{"compound": "magnesium atom replacing aluminum at the Σ3 [1-10](111) symmetric tilt grain boundary in IrAl of CsCl type", "system": "lowest-energy site, one solute atom per 0.62 nm²", "method": "r2SCAN", "minimum Mg-Ir distance from the solute [Å]": 2.81, "minimum Mg-Al distance from the solute [Å]": 3.12, "Bader charge of solute Mg [e]": 1.64, "Voronoi volume of the Mg solute [Å^3]": 17.8}